Cu3In2AlO6 in C2/m, (100) surface, 7.1 Å film / PBE / average nearest-neighbor distance 1.867 angstrom / film thickness (nucleus to nucleus) 6.473 angstrom / shortest nearest-neighbor distance 1.809 angstrom
ScGaAl2N4 in No. 6, Cd(Ga), sublattice concentration 1/4 / PBEsol / substitution energy 3.9 eV
CaCuAlSb2 (11-20) in No. 156, 4.4 Å thick film / MACE-MPA-0 (machine-learned potential) / surface energy per unit area 0.4 J/m^2
Rb2SnBr3Cl3 in No. 42 / PBE / CBM effective mass 0.47 m0
Ta4MoS10 in No. 8, free-standing 2D crystal, thickness 1 layer / LDA / vacuum work function 6.1 eV
NbNiSi in F-43m, (110) surface, 9.8 Å film / PBE (remark: doubtful: it includes the strain energy of another functional's geometry) / surface energy per unit area 1.7 J/m^2
ScAlN2 in P4/mmm / PBEsol / cell parameter a 3.033 angstrom / unit cell dimension c 4.310 angstrom / volumetric mass density 4.185 g/cm³ / average nearest-neighbor distance 2.145 angstrom / mean separation ⟨d⟩ between aluminum and its 6 closest neighbors 2.148 angstrom
Sn3Si2 in R-3m, neutral Si vacancy (next to 4 Sn), 30-atom cell, Sn-rich / SevenNet-0 (machine-learned potential) / energy of formation 0.2 eV
NaCaLaI6 in P312, (11-20) surface, 15.9 Å film / PET-OMat-S+D3(BJ) (machine-learned potential) / surface energy per unit area 0.3 J/m^2
Ti2SiGe (100) in No. 12, 8.7 Å thick film / PBEsol / surface energy per unit area 1.3 J/m^2
InAl3PAs3 in No. 8, Cd(In), sublattice concentration 1/4 / PBEsol / substitution energy 1.0 eV
SnGeO4 in P21/c / PBE0@PBE / calculated minimum vertical band gap 2.696 eV